Calculated properties

Calculations on a sheet of HfTiS2Se2 (+1% uniaxial strain along a shortest lattice vector) with PBEsol yield an E(ε) − E(0) of 0.620 meV atom⁻¹ and an in-plane uniaxial stress (+ tensile, − compressive) of 0.676 N/m.

With PBE, we obtain for SiGe in P21/m, no. 11 (under biaxial strain of -2.4% in the (001) plane) an E(ε) − E(0) of 14.40 meV atom⁻¹ and an average in-plane stress (tensile positive) of -4.439 GPa.